With r2SCAN meta-GGA, we obtain for ScGa2RhO6 [#11] a modulus of rigidity of 70 GPa and a Young's modulus of 186 GPa. Calculations on NiBeSi [#62] with r2SCAN meta-GGA yield a modulus of rigidity of 98 GPa and a Young's modulus of 249 GPa. Calculations on Na2TlW2Mo2O12 [#115] with r2SCAN meta-GGA yield a modulus of rigidity of 114 GPa and a Young's modulus of 291 GPa. Calculations on Li2HgGeTe4 [#121] with r2SCAN meta-GGA yield a modulus of rigidity of 12 GPa and a Young's modulus of 31 GPa.